First-principles data

[G0W0@r2SCAN, before the exciton] monoclinic magnesium zinc oxide MgZnO2 [#10]: calculated fundamental gap from G0W0 without electron–hole interaction = 4.48 eV